Simulation summary

trigonal scandium nitride (Sc₃N₂) (space group P3̄m1, no. 164), ε_biax = +1% in the (0001) plane; HSE06; lowest optical phonon at the zone centre (negative if imaginary) 152.3 cm⁻¹
tetragonal yttrium zirconium indium nitride (Y₂ZrInN) (space group P4/mmm, no. 123); PBEsol; density of states within about 0.2 eV of the Fermi level 0.580 states/eV per atom; shear modulus (Hill average) 71.19 GPa; Young's modulus (Hill average) 175.5 GPa; elastic constant C11 203.9 GPa; elastic constant C12 38.70 GPa; elastic constant C13 66.79 GPa
monoclinic sodium silver gold fluoride (Na₃Ag₂AuF₆) (space group C2/m, no. 12), ε_biax = -1.6% in the (001) plane; r2SCAN; energy relative to the unstrained cell 1.395 meV/atom; mean in-plane stress, positive in tension -0.978 GPa
monoclinic gold aluminum sulfide (AuAlS₂) (space group C2/c, no. 15), ε_biax = +1.5% in the (001) plane; PBEsol; volume 18.8 Å³/atom
monoclinic lutetium tantalum sulfide (LuTaS₄) (space group C2/c, no. 15), +1.5% strain applied along the [001] axis; PBEsol (remark: without LO-TO splitting); highest zone-center phonon 430 cm-1
trigonal lithium rhodium sulfide (LiRhS₂) (space group P3̄m1, no. 164); LDA; bulk modulus 81 GPa
orthorhombic CoPS (space group Pmn2₁, no. 31), -1% strain applied along the [100] axis; HSE06 (remark: without LO-TO splitting); highest zone-center phonon 505 cm-1
trigonal barium magnesium phosphide (BaMg₅P₄) (space group P3̄m1, no. 164); vdW-DF2; theoretical band gap 1.13 eV
CdPbF6 (space group R-3), -1.5% biaxial strain in the (0001) plane; r2SCAN; strain normal to the (0001) plane 1.196 %
hexagonal ZrTiBSe (space group P6̄m2, no. 187), at the lattice parameters of ZrTiCSe; HISS; theoretical band gap 0.00 eV
tetragonal rubidium thallium tantalum selenide (Rb₂TlTaSe₄) (space group I4̄2m, no. 121); r2SCAN; volume 34.6 Å³/atom
Mo4B2SnGe (space group P-6m2); PET-MAD-S 1.6 (machine-learned potential); elastic constant C44 131.2 GPa; Poisson's ratio (Hill average) 0.251; longitudinal speed of sound in a polycrystal 6.184 km/s; transverse speed of sound in a polycrystal 3.566 km/s; elastic Debye temperature 485.9 K
tetragonal MgTi₂Zr intermetallic (space group P4mm, no. 99); HSE06; theoretical band gap 0.00 eV
cubic Pd₇Cu intermetallic (space group Fm3̄m, no. 225); PBEsol+SOC; density of states within about 0.2 eV of the Fermi level 1.514 states/eV per atom
rhombohedral SnGe₄SSe₄ (space group R3m, no. 160); PET-OMat-S (machine-learned potential); volume 24.3 Å³/atom
tetragonal rubidium chloride (RbCl₂) (space group I4/mmm, no. 139); r2SCAN+D3(BJ)-ATM+SOC; volume 34.0 Å³/atom